crystal & symmetry & functional & crystal density [g/cm³] & energy above the lowest-energy combination of other phases [meV per atom] & atomization energy per atom [eV atom⁻¹] & Fermi-level density of states [per eV per atom] \\
\hline
W$_{6}$ReIr & Pm$\bar{3}$, cubic & r2SCAN & 19.68 & 93 & 7.81 & 0.76 \\